Simulation summary

- Ga<sub>3</sub>K (space group I-4m2, No. 119): r2SCAN density 4.33 g/cc, energy relative to competing phases -10 meV atom⁻¹, crystal binding energy relative to isolated atoms 2.57 eV per atom
- AsSeS (space group C2/m), (11-2) surface: r2SCAN+rVV10 surface energy σ 0.13 J m-2